Calculated properties

Crystal & System & Functional & Remark & Quadrupole coupling C_Q of ¹⁷O [MHz] & Field-gradient asymmetry η \\
\hline
glassy InGaZnO$_4$ & O atom (bonded to 3 In and 1 Ga; 3.79 Å from the defect) at interstitial H (charge -1; as a hydroxyl; nearest metals Ga at 2.3 Å, In at 2.8 Å, In at 2.9 Å, In at 3.2 Å and In at 3.3 Å) & r2SCAN & such values missed their lab check; a learned potential made the glass; it may ionize in a larger cell; metals trap two of the electrons, and in HSE06 such forms are almost never as stable as charge +1 & 1.74 & 0.62 \\